Simulation summary

formula, case, functional, remark, result
CH3CH(CH3)O adsorbed on Rh(111), -, rev-vdW-DF2, this method missed its lab check, "formation energy (against CH4(g), H2O(g) and H2(g)) 1.54 eV"
Cp adsorbed on Co/Si-terminated CoSi(100), -, optB88-vdW//rev-vdW-DF2, the same calculation in rev-vdW-DF2 missed its lab check, formation energy (against CH4(g) and H2(g)) 4.78 eV
Ti(CH3CH(CH3)O)(CH3C(CH3)O) adsorbed on Si/Ti-terminated C54-TiSi2(131) (axes a < b < c), -, rev-vdW-DF2, this method missed its lab check, "formation energy (against Ti(s), CH4(g), H2O(g) and H2(g)) -0.35 eV"
Al(C₂H₅) on the γ-TiAl(110) surface terminated by Al, -, rev-vdW-DF2, this method missed its lab check, "formation energy (against Al(s), CH4(g) and H2(g)) 0.44 eV"
N on O's site in amorphous In-Ga-Zn oxide (In:Ga:Zn = 3:1:2), "at an O site originally bonded to Ga at 1.95 Å, In at 2.08 Å, In at 2.19 Å, In at 2.27 Å, Fermi level at the conduction band minimum, against ½N2 and ½O2", r2SCAN, "a learned potential made the glass; not checked against measurements, and a related check on crystals missed; one site in one model", formation energy (charge +1) 4.65 eV; formation energy (charge -1) 3.82 eV
interstitial H2O (molecular or as 2 OH) in a-In-Ga-Zn-O with In:Ga:Zn = 2:1:2, "at a site beside a void where it rests at charge 0 as two hydroxyls, with O bonded to In at 2.11 Å, In at 2.22 Å, and O bonded to Ga at 1.85 Å, In at 2.16 Å, Fermi level at the conduction band minimum, against water vapour", HISS, "a learned potential made the glass; not checked against measurements, and a related check on crystals missed; without dispersion; one site in one model", formation energy (charge 0) -1.11 eV
SiFI on Ru/Si-terminated RuSi(110) (CsCl prototype), -, r²SCAN+rVV10//rev-vdW-DF2, the same calculation in rev-vdW-DF2 missed its lab check, "formation energy (against HF(g), SiH4(g), HI(g) and H2(g)) -3.17 eV"
F interstitial defect in a low-density amorphous InGaZnO₄ network (5.53 g cm⁻³), "site where it relaxes to a fluoride ion in the -1 charge state, F coordinated to Ga (2.04 Å) and In (2.31 Å), Fermi level at the CBM, relative to ½F₂", DD-PBE0, a learned potential made the glass; not checked against measurements; one site in one model, formation energy (charge -1) -3.55 eV
N-for-O substitution in amorphous In-Ga oxide with 1 In to every 1 Ga, "O site originally coordinated by three Ga (1.89, 1.92, 2.20 Å) and one In (2.16 Å), E_F at the CBM, relative to ½N₂ and ½O₂", r2SCAN, "a learned potential made the glass; not checked against measurements, and a related check on crystals missed; one site in one model; includes a lasting rearrangement of the glass", formation energy (charge +1) 5.61 eV
O interstitial in amorphous In-Zn-O (In:Zn = 2:1), "at a site where it rests at charge 0 as a peroxide ion, with O bonded to In at 2.26 Å, In at 2.31 Å, In at 2.34 Å, and O bonded to In at 2.22 Å, In at 2.33 Å, Zn at 2.47 Å, Fermi level at the conduction band minimum, against ½O2", DD-PBE0, "a learned potential made the glass; not checked against measurements, and a related check on crystals missed; one site in one model", formation energy (charge 0) 0.53 eV; formation energy (charge -2) -1.29 eV
SiN(CH3)2 adsorbed on Si-terminated ZrSi2(021) (axes c < a < b), -, rev-vdW-DF2, this method missed its lab check, "formation energy (against CH4(g), NH3(g), SiH4(g) and H2(g)) 0.41 eV"
"CH₃NH adsorbate on Mo₅Si₃(110), Si-terminated", -, optB88-vdW//rev-vdW-DF2, the same calculation in rev-vdW-DF2 missed its lab check, "formation energy (against CH4(g), NH3(g) and H2(g)) -0.47 eV"
Sc(C₂H₅)Br₂ on the mixed aluminum/scandium-terminated Al₃Sc (111) surface, -, r²SCAN+rVV10//rev-vdW-DF2, the same calculation in rev-vdW-DF2 missed its lab check, "formation energy (against Sc(s), HBr(g), CH4(g) and H2(g)) -4.45 eV"
Mo(CH₂CHCHCH₂)₂ on Mo(110), -, rev-vdW-DF2, this method missed its lab check, "formation energy (against Mo(s), CH4(g) and H2(g)) 4.94 eV"
HfNCl₃ on the mixed hafnium/nitrogen-terminated HfN (100) surface, -, RPBE//rev-vdW-DF2, the same calculation in rev-vdW-DF2 missed its lab check, "formation energy (against Hf(s), HCl(g), NH3(g) and H2(g)) -6.74 eV"
interface-adjacent O vacancy in the SiO₂/4H-SiC(11-20) heterostructure, "1.7 Å into the amorphous SiO2 from interface 2, at a site bonded to 2 Si, Fermi level at the VBM of 4H-SiC, against O2 molecules", HISS, one site in one model; the defect moves or rebonds away from this site; not checked against measurements, formation energy (charge +2) 3.14 eV; formation energy (charge +1) 4.52 eV
COH adsorbed on Si-terminated CoSi2(111), -, r²SCAN+rVV10//rev-vdW-DF2, the same calculation in rev-vdW-DF2 missed its lab check, "formation energy (against CH4(g), H2O(g) and H2(g)) 2.33 eV"
SiH₃ on the (111) surface of iridium precovered with 7.8 silicon atoms per nm², periodic surface cell of 1.03 square nanometres, r²SCAN+rVV10//rev-vdW-DF2, the same calculation in rev-vdW-DF2 missed its lab check on clean surfaces, formation energy (against SiH4(g) and H2(g)) -0.92 eV
F interstitial in amorphous In-Ga-O (In:Ga = 3:1), "site where it relaxes to a fluoride ion in the -1 charge state, F coordinated to Ga (1.95 Å) and In (2.33 Å), Fermi level at the CBM, relative to ½F₂", HSE06, a learned potential made the glass; not checked against measurements; one site in one model, formation energy (charge -1) -2.47 eV
single Cl-for-O substitution in an amorphous oxide with cation composition In:Ga:Zn = 1:1:4, "former O site (4 × Zn, originally 1.94, 1.99, 2.01, 2.02 Å), E_F at CB edge, vs. 1/2 Cl₂ and 1/2 O₂", HSE06, a learned potential made the glass; not checked against measurements; one site in one model; may include the glass's own relaxation, formation energy (charge +1) 0.81 eV; formation energy (charge -1) 2.57 eV
cyclo[C(C(CH3)2)CHCHC(CH3)CHCH] adsorbed on Ru(10-11), -, rev-vdW-DF2, this method missed its lab check, formation energy (against CH4(g) and H2(g)) 5.75 eV
Ni(cyclo[C(CHCH3)CHCHCHCH])(EtCp) adsorbed on Al/Ni-terminated NiAl(110), -, optB88-vdW//rev-vdW-DF2, the same calculation in rev-vdW-DF2 missed its lab check, "formation energy (against Ni(s), CH4(g) and H2(g)) 13.99 eV"
single N-for-O substitution in an amorphous oxide with cation composition In:Ga:Zn = 4:1:1, "former O site (4 × In, originally 2.12, 2.15, 2.17, 2.20 Å), E_F at CB edge, vs. 1/2 N₂ and 1/2 O₂", HISS, "a learned potential made the glass; not checked against measurements, and a related check on crystals missed; one site in one model", formation energy (charge +1) 6.25 eV; formation energy (charge -1) 3.95 eV
interstitial H near the interface of HfO₂/SiO₂ on Si(001), "1.0 Å into the Si from interface 1, the upper (001) face of Si against SiO2, bonded to 2 Si at charge +1, bonded to 1 Si at charge -1, Fermi level at the VBM of Si, against H2 molecules", HSE06, one site in one model; probably a metastable form; its depth differs with its charge; not checked against measurements, formation energy (charge -1) 1.95 eV